Ba4SbTe2I (space group P2, #3); r²SCAN (remark: doubtful); mean electron mass 0.38 m_e
SnZnGe2O6 (space group R3, #146), R3-ordered, unlike-pair fraction 29%; r²SCAN; mean electron mass 0.59 m_e
C4Se6 (space group P21/c, #14); SG4; mean electron mass 1.27 m_e
La3Li3Sb4 (space group I-43d, #220); GGA-PBEsol; mean electron mass 0.34 m_e
Pb4CdS2Se3 (space group R-3m); optB88-vdW; mean electron mass 0.14 m_e
Cd6S2Se3Te (space group Cm); r²SCAN; mean electron mass 0.11 m_e
orthorhombic CsPbBr3, -1.5% biaxial strain in (010), no Poisson relaxation; GGA-PBEsol; mean electron mass 0.65 m_e
Ba2SiOSe3 (space group P21/m); HSE; mean electron mass 0.71 m_e
anti-K2NiF4-type K4OBr2, +3% [110] uniaxial strain; r²SCAN; mean electron mass 0.42 m_e
InAl5P2As4 (space group P3m1), -0.5% biaxial strain in the (0001) plane; GGA-PBEsol; mean electron mass 0.34 m_e
orthorhombic BeSiN2 (space group Pna21, #33), biaxially strained by -1% in the (010) plane; r²SCAN; mean electron mass 0.47 m_e
Ag3HfF7 (space group Cm), +2.4% uniaxial strain along [100], other dimensions held; GGA-PBEsol; mean electron mass 0.65 m_e
hafnon (HfSiO4), +1% [001] uniaxial strain; HSE; mean electron mass 2.81 m_e
PoSbBr (space group P3m1, #156); TASK; mean electron mass 0.15 m_e
C26H12Te8 (space group P-1, #2); rVV10; mean electron mass 2.01 m_e
CdSnZn2Te4 (space group Ama2, #40); AM05; mean electron mass 0.29 m_e
C14H14N4O4 (space group P-1, #2), +4.5% biaxial strain in (100), no Poisson relaxation; r²SCAN (remark: doubtful); mean electron mass 6.07 m_e
C4H5NO4Se (space group P-1, #2); HSE06+D3(BJ); mean electron mass 2.20 m_e
Ag2CdSiS2Se2 (space group C2, #5), biaxially strained by +1.6% in the (001) plane; r²SCAN; mean electron mass 0.17 m_e
Ag2HfSeO6 (space group Fm-3m, #225), using the Ag2HfTeO6 cell parameters; HSE; mean electron mass 0.30 m_e
alpha-nitrogen (N); HSE06+D3(BJ); mean electron mass 1.55 m_e
HP1-SiS2 (space group P21/c, #14); HSE06+D3; mean electron mass 0.64 m_e
LaSc3O6 (space group Imm2, #44), biaxially strained by -1% in the (010) plane; r²SCAN; mean electron mass 2.12 m_e
LiAg3C4N4S4 (space group P1, #1); GGA-PBEsol; mean electron mass 1.32 m_e